the gas-phase dissociative ionization e⁻ + AlMe2(NHMe) → AlMe2⁺ + NHMe + 2 e⁻ / ωB97M-V//ωB97X-D3(BJ) (remark: not checked against measurements) / thermodynamic threshold (T = 0 K) 10.42 eV
process NbF$_2$Cl(g) + e⁻ → NbF$_2$(g) + Cl⁺(g) + 2e⁻ / B2GP-PLYP-D3(BJ)//ωB97X-D3(BJ) (remark: not checked against measurements) / thermodynamic threshold (T = 0 K) 17.26 eV
electron-induced dipolar dissociation of gaseous CuCl(PH$_3$) into Cl⁻ and Cu(PH$_3$)⁺ / r2SCAN-D4//ωB97X-D3(BJ) (remark: not checked against measurements) / thermodynamic threshold (T = 0 K) 7.58 eV
gas-phase dissociative electron attachment e⁻ + B(vinyl) → B⁻ + C2H3 / r2SCAN-D4//ωB97X-D3(BJ) (remark: not checked against measurements) / thermodynamic threshold (T = 0 K) 3.45 eV
OH⁻ formation from gaseous AsH(OH) by electron-induced ion-pair dissociation, leaving AsH⁺ / CCSD(T)//ωB97X-D3(BJ) (remark: not checked against measurements) / thermodynamic threshold (T = 0 K) 11.00 eV
gas-phase dissociative ionization e⁻ + VO(OMe) → V(OMe) + O⁺ + 2 e⁻ / r2SCAN-D4//ωB97X-D3(BJ) (remark: not checked against measurements) / thermodynamic threshold (T = 0 K) 20.12 eV
process GaClBr(g) + e⁻ → GaCl(g) + Br⁺(g) + 2e⁻ / PBE0-D3(BJ)//ωB97X-D3(BJ) (remark: not checked against measurements) / thermodynamic threshold (T = 0 K) 13.36 eV
gas-phase dissociative electron attachment e⁻ + Ir(iPr-amd) → Ir⁻ + iPr-amd, iPr-amd: N,N'-diisopropylacetamidinato / ωB97M-V//ωB97X-D3(BJ) (remark: not checked against measurements) / thermodynamic threshold (T = 0 K) 1.70 eV